Ar–Sb pair (neutral atoms, isolated), lowest electronic state found, relative to the separated-atom limit by scalar-relativistic Hartree-Fock (remark: not checked against measurements) -> interaction energy (0.6 Å apart) 985.7 eV, interaction energy (0.7 Å apart) 587.7 eV, interaction energy (0.8 Å apart) 367.0 eV, interaction energy (0.9 Å apart) 241.8 eV, interaction energy (1 Å apart) 165.2 eV, interaction energy (1.1 Å apart) 115.2 eV
an isolated pair of neutral Be and As atoms, lowest electronic state found, relative to the separate atoms by scalar-relativistic MP2 (remark: not checked against measurements) -> interaction energy (0.1 Å apart) 9244.6 eV, interaction energy (0.125 Å apart) 6417.4 eV, interaction energy (0.15 Å apart) 4645.4 eV, interaction energy (0.2 Å apart) 2640.5 eV, interaction energy (0.25 Å apart) 1637.9 eV, interaction energy (0.3 Å apart) 1093.9 eV
H–V pair (neutral atoms, isolated), lowest electronic state found, relative to the separated-atom limit by scalar-relativistic ωB97M-V (remark: not checked against measurements) -> interaction energy (1.2 Å apart) -0.253 eV, interaction energy (1.3 Å apart) -1.331 eV
an isolated pair of neutral Ca and Sc atoms, lowest electronic state found, relative to the separate atoms by scalar-relativistic PBE0 (remark: not checked against measurements) -> interaction energy (0.5 Å apart) 894.5 eV, interaction energy (0.6 Å apart) 536.7 eV, interaction energy (0.7 Å apart) 327.9 eV, interaction energy (0.8 Å apart) 198.6 eV, interaction energy (0.9 Å apart) 125.9 eV, interaction energy (1 Å apart) 85.27 eV
an isolated pair of neutral Cr and Ni atoms, lowest electronic state found, relative to the separate atoms by scalar-relativistic r²SCAN (remark: not checked against measurements) -> interaction energy (0.6 Å apart) 571.1 eV, interaction energy (0.7 Å apart) 312.5 eV, interaction energy (0.8 Å apart) 181.0 eV, interaction energy (0.9 Å apart) 107.7 eV, interaction energy (1 Å apart) 63.71 eV, interaction energy (1.1 Å apart) 37.54 eV
Sn–Bi pair (neutral atoms, isolated), lowest electronic state found, relative to the separated-atom limit by scalar-relativistic ωB97M-V (remark: not checked against measurements; lacks spin-orbit coupling, which matters here) -> interaction energy (2 Å apart) 3.171 eV, interaction energy (2.2 Å apart) -0.177 eV, interaction energy (2.4 Å apart) -1.465 eV
an isolated pair of neutral Ar and Xe atoms, lowest electronic state found, relative to the separate atoms by scalar-relativistic ωB97M-V (remark: the same calculation in r2SCAN missed its lab check on noble gases' repulsion below 80 eV) -> interaction energy (2 Å apart) 8.969 eV, interaction energy (2.2 Å apart) 4.989 eV, interaction energy (2.4 Å apart) 2.703 eV, interaction energy (2.6 Å apart) 1.420 eV, interaction energy (2.8 Å apart) 0.717 eV, interaction energy (3 Å apart) 0.343 eV
Sc–Zr pair (neutral atoms, isolated), lowest electronic state found, relative to the separated-atom limit by scalar-relativistic PBE0 (remark: not checked against measurements) -> interaction energy (1.2 Å apart) 50.32 eV, interaction energy (1.3 Å apart) 31.91 eV, interaction energy (1.4 Å apart) 19.81 eV, interaction energy (1.5 Å apart) 11.68 eV, interaction energy (1.6 Å apart) 6.329 eV, interaction energy (1.8 Å apart) 0.976 eV
an isolated pair of neutral Cr and I atoms, lowest electronic state found, relative to the separate atoms by scalar-relativistic ωB97M-V (remark: not checked against measurements) -> interaction energy (0.7 Å apart) 644.5 eV, interaction energy (0.8 Å apart) 405.3 eV, interaction energy (0.9 Å apart) 265.1 eV, interaction energy (1 Å apart) 174.8 eV, interaction energy (1.1 Å apart) 114.6 eV, interaction energy (1.2 Å apart) 75.71 eV
Cr–Pb pair (neutral atoms, isolated), lowest electronic state found, relative to the separated-atom limit by scalar-relativistic CCSD(T) (remark: not checked against measurements) -> interaction energy (0.6 Å apart) 1390.0 eV, interaction energy (0.7 Å apart) 786.2 eV, interaction energy (0.8 Å apart) 468.2 eV, interaction energy (0.9 Å apart) 293.3 eV
an isolated pair of neutral Ni and La atoms, lowest electronic state found, relative to the separate atoms by scalar-relativistic r²SCAN (remark: not checked against measurements; r2SCAN's free La atom has a configuration that isn't the lowest in CCSD(T)) -> interaction energy (1 Å apart) 139.2 eV, interaction energy (1.1 Å apart) 82.44 eV, interaction energy (1.2 Å apart) 48.92 eV, interaction energy (1.3 Å apart) 28.47 eV, interaction energy (1.4 Å apart) 15.72 eV, interaction energy (1.5 Å apart) 7.754 eV
P–Br pair (neutral atoms, isolated), lowest electronic state found, relative to the separated-atom limit by scalar-relativistic PBE0 (remark: not checked against measurements) -> interaction energy (1.8 Å apart) -1.054 eV, interaction energy (2 Å apart) -2.737 eV